Simulation summary

HSE06 gives the V(Si)-V(O) complex in alpha-quartz silicon dioxide in P3221 (charge +1, spin 1/2, about C1 symmetry, nucleus: O with 1 O at 1.32 Å and 1 Si at 1.90 Å, part of the defect and with the most spin) (remark: this charge is never the stable one) an integrated p spin density inside the atomic PAW sphere of 0.421 electrons.